compound, case, method, remark, zero-phonon energy for hole capture at a centre of charge 0 [eV], E_rel (h⁺ capture at q = 0) [eV], mean energy of the phonons coupled to hole capture by a centre of charge 0 [meV], lower bound on the Huang–Rhys factor S for hole capture in charge state 0, classical NMP hole-capture barrier (initial charge state 0) [eV], 300 K emission peak width (FWHM) for capture of a VBM hole by the 0 charge state [eV]
alpha-quartz germania, vanadium substitutional on germanium, r²SCAN with HSE06 band edges, this method missed its lab check on levels, 3.67, 1.00, 93, 10.8, 1.78, 0.74